DFT results

- MgCdZn4O6 (P3m1, No. 156), neutral Vac_Zn defect (site 1 of 4), 36-atom cell, from the pure elements: PBE+D3 (remark: doubtful: it includes the strain energy of another functional's geometry) energy of formation 6.0 eV
- CaZrO3 (P3m1), (11-20) surface, 7.1 Å film: LDA average nearest-neighbor distance ⟨d_NN⟩ 2.037 angstrom, film thickness (nucleus to nucleus) 6.028 angstrom, shortest interatomic distance 1.966 angstrom
- rock-salt TiN (Fm-3m), W substituting for Ti, 1 in 16: GGA-PBE length of lattice vector a 4.253 angstrom, mean distance between the dopant and its 6 nearest neighbours 2.152 angstrom, per-atom volume change ΔV/V_0 0.395 %
- CsRbAs2O4 (Pmc21): GGA-PBEsol V/N 21 Å^3/atom